{"formula": "interstitial C near the interface of nitrided SiO2 on the polar faces of 4H-SiC", "case": "1.8 Å into the amorphous SiO2 from interface 1, the Si face, (0001), of 4H-SiC against nitrided SiO2, bonded to 1 C + 1 H at charge +2, bonded to 1 C + 2 Si at charge -2", "xc": "hybrid DFT (HSE06)", "remark": "one site in one model; one charge is only metastable; not converged with the cell's size; this method missed its lab check", "vertical transition level for charge -2 to -1 above the VBM of 4H-SiC [eV]": 2.62, "relaxation energy after the vertical transition from charge -2 to -1 [eV]": 0.72, "mass-weighted structural difference between the equilibrium geometries in charge states -1 and -2 [amu^½ Å]": 1.6}